First-principles data

Formula	Symmetry	Case	Method	Mean strain normal to the load axis [%]
Ni₂CoHf₃Si₃	P3m1	ε_[0001] = +3%, uniaxial	DFT-r2SCAN	-0.939
YRhH6	R-3m	-3% uniaxial strain along [0001]	DFT-HSE06	0.627
α-cristobalite GeO2	P41212	-0.8% uniaxial strain along [110]	DFT-PBEsol	0.167
In₂Ir	Fddd	ε_[100] = -2.25%, uniaxial	DFT-r2SCAN	0.783
ordered Sr₀.₅Ca₀.₅Te₂	P4/nbm	ε_[110] = +0.8%, uniaxial	DFT-HSE06	-0.120
Ga₃CoSc₃Ge₂	P-62m	ε_[1-100] = +1.5%, uniaxial	DFT-r2SCAN	-0.331
B₂Al₂NP₃	P3m1	ε_[11-20] = +0.5%, uniaxial	DFT-r2SCAN	-0.077
GaCd₂CuS₄	I-42m	ε_[001] = -1%, uniaxial	DFT-HSE06	0.388
Zn₃Cd₂S₃Se₂	R3m	ε_[0001] = +2.4%, uniaxial	DFT-PBEsol	-0.683
U₄Te₃O₄	I4/mmm	ε_[001] = +1.5%, uniaxial	DFT-PBEsol	-0.423
Ta2Co	I4/mcm	+0.8% uniaxial strain along [001]	DFT-r2SCAN	-0.220
SnIn₄Au₂	I4mm	ε_[001] = -3.6%, uniaxial	DFT-r2SCAN	1.792
Y3PdIn5	P-62m	-1.5% uniaxial strain along [1-100]	DFT-r2SCAN	0.428
Ru5RhPt2	P3m1	+0.75% uniaxial strain along [11-20]	DFT-r2SCAN	-0.210
NiPtO4	P-3m1	-3% uniaxial strain along [0001]	r2SCAN+rVV10	0.274
Ag₂AuPt	R-3m	ε_[0001] = +2.4%, uniaxial	DFT-r2SCAN	-0.651
Mn3Ge	P63/mmc	+2.4% uniaxial strain along [1-100]	DFT-PBEsol	-0.770
NaLaZr2O6	R3	-0.75% uniaxial strain along [1-100]	DFT-HSE06	0.244
RhRb₂CsO₄	I-4m2	ε_[001] = -1%, uniaxial	DFT-HSE06	0.169
Cu₄Al₃	I4/mmm	ε_[001] = -1%, uniaxial	DFT-r2SCAN	0.410
GaV₂S₄	I4₁/amd	ε_[110] = -2%, uniaxial	DFT-PBEsol	0.713
MnFeSe2	P-4m2	+1.5% uniaxial strain along [001]	r2SCAN+D3(BJ)	-0.135
NbTi₃C₂N₂	R3m	ε_[11-20] = -4.5%, uniaxial	DFT-r2SCAN	1.108
Al₂Ga₂Sc₃N₇	R3m	ε_[11-20] = +2.4%, uniaxial	DFT-HSE06	-0.486
La2AsN	P4/mmm	-1.2% uniaxial strain along [110]	DFT-r2SCAN	0.219
MgCd4S3Te2	R3m	+3% uniaxial strain along [0001]	DFT-HSE06	-0.858
2H-NbSe2	P63/mmc	+1.5% uniaxial strain along [1-100]	r2SCAN+D3(BJ)	-0.370
Fe₂YGeP	I4mm	ε_[110] = -2.4%, uniaxial	DFT-r2SCAN	0.645
RhTi₂	I4/mmm	ε_[001] = +3%, uniaxial	DFT-r2SCAN	-0.852
Mo₂NbS₃Se₃	P3m1	ε_[1-100] = -1%, uniaxial	r2SCAN+D3(BJ)	0.237
InZr₂N	P6₃/mmc	ε_[0001] = +0.5%, uniaxial	DFT-r2SCAN	-0.154
Nb₃ScC₂P₂	P3m1	ε_[1-100] = +1%, uniaxial	DFT-r2SCAN	-0.246